Computed values

[r²SCAN] Na5HCl3F in No. 8: energy relative to the composition-weighted average of Na5HF4 and Na5HCl4 in their C2/m forms = 37.88 meV atom⁻¹